r2SCAN meta-GGA run on Mg2PdAu4Zn in P4/mmm, Hg_Au, 1 in 16 finished: substitution energy E_sub = 0.57 eV